First-principles data

the Al2CoIr (110) surface (#225) (thickness t = 16.5 Å) was studied in LDA, where its work function equals 5.01 eV. Within PBE+D3(BJ), BiClSe (#62) is found to have a ρ_calc of 6.532 g/cm^3, a mean nearest-neighbor separation of 2.838 angstrom, a lattice parameter a of 7.059 angstrom, a lattice parameter b of 4.005 angstrom, a cell parameter along the c axis of 11.63 angstrom and a mean interatomic distance between selenium and its 3 nearest neighbouring atoms of 2.813 angstrom.